Calculated properties

Task: estimate the r2SCAN result for HfNiCuAl (P63mc, hexagonal).
Answer: reflectance at a wavelength of 450 nm 49 %, reflectance at a wavelength of 550 nm 46 %, reflectance at a wavelength of 633 nm 43 % and reflectance at a wavelength of 650 nm 41 %

Task: estimate the r2SCAN result for Sc5CBi2Sb (P4/mmm, tetragonal).
Answer: average interband ε₂ between 800 and 2500 nm 18